{"formula": "reaction Ru(C2H5)Cp(CO)2* → Ru(C2H5)(CO)2* + (Cp)* on Ru(10-15) precovered with 4.1 C2H5 per nm²", "case": "surface cell area 1.69 nm²", "xc": "RPBE//rev-vdW-DF2", "remark": "the barrier may be far too high, as the path may not begin at the reactant's lowest pose; the saddle has no imaginary mode on a rigid slab; DFT didn't follow the whole path; it binds differently on the clean surface; the clean surface's value is doubtful", "energy of the transition state less that on the clean surface, both relative to the gas [eV]": 2.95}
{"formula": "SiH₄* dissociation to SiH₃* + H* on N(CH₃)₂/Mo(110) with 2.7 N(CH₃)₂ species/nm²", "case": "surface cell area 1.12 nm²", "xc": "r²SCAN+rVV10//rev-vdW-DF2", "remark": "the same calculation in rev-vdW-DF2 missed its lab check on clean surfaces' barriers; the clean surface's value is doubtful", "energy of the transition state less that on the clean surface, both relative to the gas [eV]": -0.08}
{"formula": "reaction Cu(hfac)(vtms)* → Cu(hfac)* + vtms* on Al-terminated θ-CuAl2(001) precovered with 1.6 hfac per nm²", "case": "1.83 nm² cell, hfac: hexafluoroacetylacetonate, vtms: vinyltrimethylsilane, SiC5H12", "xc": "rev-vdW-DF2", "remark": "this method missed its lab check on clean surfaces' barriers; the surface itself rearranges; the layer rearranges into a higher form than its reference, and a lower one may exist; it binds differently on the clean surface; the clean surface's value is doubtful; further bonds break past the saddle", "energy of the transition state less that on the clean surface, both relative to the gas [eV]": 0.83}
{"formula": "reaction Mo((CH3)3CN)2(N(CH3)2)2* → Mo(CH3C(CH2)(CH3)N)((CH3)3CN)(N(CH3)2)2* + H* on Si-terminated tetragonal MoSi2(112) precovered with 19.4 Mo per nm²", "case": "surface cell area 1.65 nm²", "xc": "rev-vdW-DF2", "remark": "this method missed its lab check on clean surfaces' barriers; the clean surface was searched harder than the layer; it binds differently on the clean surface", "energy of the transition state less that on the clean surface, both relative to the gas [eV]": -4.30}
{"formula": "N₂O(ads) → NO(ads) + N(ads) on Rh(111) with 1.3 nm⁻² of preadsorbed hexafluoroacetylacetonate", "case": "1.57 nm² cell, hfac: hexafluoroacetylacetonate", "xc": "rev-vdW-DF2", "remark": "this method missed its lab check on clean surfaces' barriers; the clean surface's cell may differ in width", "energy of the transition state less that on the clean surface, both relative to the gas [eV]": 0.10}
{"formula": "SiH₃N(CH₃)₂* scission to SiH₂N(CH₃)₂* + H* on Si-terminated PtSi (011) (axis convention b < a < c) precovered by 6.3 Cl nm⁻²", "case": "surface cell area 1.58 nm²", "xc": "RPBE//rev-vdW-DF2", "remark": "it binds differently on the clean surface", "energy of the transition state less that on the clean surface, both relative to the gas [eV]": 2.34}
{"formula": "SiHCl₃* dissociation into SiCl₃* and H* on Si-terminated NbSi₂(10-12) with 6.5 preadsorbed Br atoms per nm²", "case": "surface cell area 1.53 nm²", "xc": "rev-vdW-DF2", "remark": "this method missed its lab check on clean surfaces' barriers; the barrier may be too high, as the path starts above the reactants' lowest state; the surface itself rearranges; the layer rearranges into a higher form than its reference, and a lower one may exist; the clean surface's value is doubtful", "energy of the transition state less that on the clean surface, both relative to the gas [eV]": 1.24}
{"formula": "reaction SiH3CH3* → CH3* + SiH3* on Si-terminated MnP-type RhSi(011) (axes b < a < c) precovered with 4.4 PF3 per nm²", "case": "surface cell area 1.58 nm²", "xc": "r²SCAN+rVV10//rev-vdW-DF2", "remark": "the same calculation in rev-vdW-DF2 missed its lab check on clean surfaces' barriers; only an estimate, as no saddle converged; it binds differently on the clean surface", "energy of the transition state less that on the clean surface, both relative to the gas [eV]": 0.58}
{"formula": "reaction Co(CO)₃(NO)* → Co(CO)₂(NO)* + CO* on Si-terminated CoSi₂(111) precovered with 3.6 CO per nm²", "case": "surface cell area 1.12 nm²", "xc": "r²SCAN+rVV10//rev-vdW-DF2", "remark": "the same calculation in rev-vdW-DF2 missed its lab check on clean surfaces' barriers; it binds differently on the clean surface; the clean surface's value is doubtful", "energy of the transition state less that on the clean surface, both relative to the gas [eV]": -0.29}
{"formula": "the reaction SiH2I2* → SiH2I* + I* on Si-terminated tetragonal WSi2(112) precovered with 4.8 CH3 per nm²", "case": "1.24 nm² cell", "xc": "optB88-vdW//rev-vdW-DF2", "remark": "the same calculation in rev-vdW-DF2 missed its lab check on clean surfaces' barriers; the barrier may be too high, as the path starts above the reactants' lowest state; the surface itself rearranges; the layer rearranges into a higher form than its reference, and a lower one may exist; it binds differently on the clean surface", "energy of the transition state less that on the clean surface, both relative to the gas [eV]": 1.25}
{"formula": "reaction Si2Cl6* → 2 SiCl3* on Co/Si-terminated CoSi(100) precovered with 1.3 iPr-amd per nm²", "case": "1.56 nm² cell, iPr-amd: N,N'-diisopropylacetamidinate", "xc": "rev-vdW-DF2", "remark": "this method missed its lab check on clean surfaces' barriers; only an estimate, as no saddle converged; the clean surface's cell may differ in width", "energy of the transition state less that on the clean surface, both relative to the gas [eV]": 0.60}
{"formula": "Si₂Cl₆* dissociation to 2 SiCl₃* on the Si termination of Mo₃Si(110), precovered with 17.7 Mo per nm²", "case": "surface cell area 1.35 nm²", "xc": "rev-vdW-DF2", "remark": "this method missed its lab check on clean surfaces' barriers; only an estimate, as no saddle converged; a reactant or product has no intact minimum; the clean surface's value is doubtful; it binds differently on the clean surface", "energy of the transition state less that on the clean surface, both relative to the gas [eV]": -0.85}
{"formula": "N(CH₃)₂* dissociation into CH₃NCH₂* and H* on Al-terminated Al₃Ti(110) with 11.4 preadsorbed C atoms per nm²", "case": "surface cell area 1.4 nm²", "xc": "r²SCAN+rVV10//rev-vdW-DF2", "remark": "the same calculation in rev-vdW-DF2 missed its lab check on clean surfaces' barriers; the barrier may be too high, as the path starts above the reactants' lowest state; the surface itself rearranges; may include a further rebuilding of the surface", "energy of the transition state less that on the clean surface, both relative to the gas [eV]": -1.32}
{"formula": "the reaction Ru(EtCp)2* → Ru(cyclo[C(CHCH3)CHCHCHCH])(EtCp)* + H* on Al-terminated RuAl(100) precovered with 6.2 CH3 per nm²", "case": "1.61 nm² cell", "xc": "rev-vdW-DF2", "remark": "this method missed its lab check on clean surfaces' barriers; it binds differently on the clean surface", "energy of the transition state less that on the clean surface, both relative to the gas [eV]": 0.52}
{"formula": "H₂O* dissociation to OH* + H* on CH₂CHCH₂/Ir(111) with 2.9 CH₂CHCH₂ species/nm²", "case": "surface cell area 1.03 nm²", "xc": "rev-vdW-DF2", "remark": "this method missed its lab check on clean surfaces' barriers; it binds differently on the clean surface", "energy of the transition state less that on the clean surface, both relative to the gas [eV]": -0.02}
{"formula": "reaction Sc(Me-amd)Cp2* → Sc(CH3NC(CH3)NCH2)Cp2* + H* on Al/Sc-terminated Al3Sc(111) precovered with 15.3 Al per nm²", "case": "2.03 nm² cell, Me-amd: N,N'-dimethylacetamidinate", "xc": "optB88-vdW//rev-vdW-DF2", "remark": "the same calculation in rev-vdW-DF2 missed its lab check on clean surfaces' barriers; the surface itself rearranges; the layer rearranges into a higher form than its reference, and a lower one may exist; the clean surface was searched harder than the layer; only an estimate, as no saddle converged", "energy of the transition state less that on the clean surface, both relative to the gas [eV]": 0.41}
{"formula": "the reaction Al(CH3CH(CH2)CH3)3* → Al(CH3CH(CH2)CH3)2* + CH3CH(CH2)CH3* on Al/Ni-terminated NiAl(110) precovered with 1.8 CH2CHCH2 per nm²", "case": "1.64 nm² cell", "xc": "RPBE//rev-vdW-DF2", "remark": "the barrier may be too high, as the path starts above the reactants' lowest state; the saddle has no imaginary mode on a rigid slab; the layer rearranges into a higher form than its reference, and a lower one may exist; the clean surface's value is doubtful", "energy of the transition state less that on the clean surface, both relative to the gas [eV]": 0.53}
{"formula": "the reaction NiCp(NO)* → Ni(cyclo[CCHCHCHCH])(NO)* + H* on Si-terminated NiSi2(111) precovered with 15.6 Ni per nm²", "case": "1.15 nm² cell", "xc": "rev-vdW-DF2", "remark": "this method missed its lab check on clean surfaces' barriers; it binds differently on the clean surface", "energy of the transition state less that on the clean surface, both relative to the gas [eV]": -1.60}
{"formula": "the reaction RuCl2(CO)3* → RuCl2(CO)2* + CO* on Ru/Si-terminated CsCl-type RuSi(110) precovered with 4.1 I per nm²", "case": "0.97 nm² cell", "xc": "rev-vdW-DF2", "remark": "this method missed its lab check on clean surfaces' barriers; it binds differently on the clean surface", "energy of the transition state less that on the clean surface, both relative to the gas [eV]": 2.36}
{"formula": "dissociation of adsorbed Si₂Cl₆ into adsorbed SiCl₂SiCl₃ and adsorbed Cl on Ni-terminated δ-Ni₂Si(100), axes ordered b < a < c, at a CH₂CHCH₂ precoverage of 1.9 nm⁻²", "case": "surface cell area 1.05 nm²", "xc": "optB88-vdW//rev-vdW-DF2", "remark": "the same calculation in rev-vdW-DF2 missed its lab check on clean surfaces' barriers; the saddle is mainly another motion than the bond's breaking; the clean surface's value is doubtful", "energy of the transition state less that on the clean surface, both relative to the gas [eV]": 0.00}
{"formula": "reaction Al(CH3)2Cl* → Al(CH3)Cl* + CH3* on Al-terminated γ-TiAl(110) precovered with 7.3 Br per nm²", "case": "surface cell area 1.37 nm²", "xc": "optB88-vdW//rev-vdW-DF2", "remark": "the same calculation in rev-vdW-DF2 missed its lab check on clean surfaces' barriers; the layer has a lower arrangement that the search missed; the barrier may be too high, as the path starts above the reactants' lowest state; the surface itself rearranges; may include a further rebuilding of the surface; it binds differently on the clean surface", "energy of the transition state less that on the clean surface, both relative to the gas [eV]": 0.86}
{"formula": "the reaction H2* + Cl* → HCl* + H* on Al/Ir-terminated IrAl(110) precovered with 7.8 Cl per nm²", "case": "1.02 nm² cell", "xc": "r²SCAN+rVV10//rev-vdW-DF2", "remark": "the same calculation in rev-vdW-DF2 missed its lab check on clean surfaces' barriers; the layer rearranges into a higher form than its reference, and a lower one may exist; the clean surface's value is doubtful; it binds differently on the clean surface", "energy of the transition state less that on the clean surface, both relative to the gas [eV]": 0.73}
{"formula": "reaction Si2H6* + F* → SiH3SiH2* + HF* on Si-terminated IrSi(011) (axes b < a < c) precovered with 5.1 F per nm²", "case": "surface cell area 1.57 nm²", "xc": "r²SCAN+rVV10//rev-vdW-DF2", "remark": "the same calculation in rev-vdW-DF2 missed its lab check on clean surfaces' barriers; the barrier may be too high, as the path starts above the reactants' lowest state; the saddle has no imaginary mode on a rigid slab; the clean surface's value is doubtful; DFT didn't follow the whole path", "energy of the transition state less that on the clean surface, both relative to the gas [eV]": 1.71}